DFT results

InGaZnO4 with an amorphous structure, reaction Zn-O + HBr → Zn-Br + H-O of one molecule with one Zn-O bond, at one 2.01 Å bond picked as typical, with the attacked Zn bonded to 4 O, and the leaving O to 2 Zn and 2 In at angles of 107°, 118° and 127° to the bond, in the product by r2SCAN+rVV10 (remark: a learned potential made the glass; other bonds change too; the molecule falls apart with no barrier) => Bader charge on Zn at the site of attack 1.28 e, Bader charge on the leaving O atom -1.31 e, QTAIM charge of the molecule's Br atom -0.59 e, partial charge (Bader) on the transferred H 0.59 e